| formula | symmetry | method | result |
|---|---|---|---|
| Ba<sub>2</sub>RhO<sub>5</sub> | Pnma, #62 | r²SCAN | incompressibility 87 GPa |
| MnB4O7 | Cmcm | r²SCANh | r2SCANh band gap 5.81 eV; r²SCANh direct–fundamental gap difference 0.00 eV |